Simulation summary

crystal & symmetry & method & minimum optical phonon frequency ω_min at the Γ point (imaginary modes negative) [cm^-1] & ρph(300 K) in the ab plane [μΩ·cm] & phonon resistivity ρph parallel to c at T = 300 K [μΩ·cm] & e-ph coupling constant & electronic mean free path ℓ at 300 K [nm] \\
\hline
Au₂InSn & P-6m2, hexagonal & PBEsol & 57.75 & 10.11 & 16.93 & 0.454 & 10.99 \\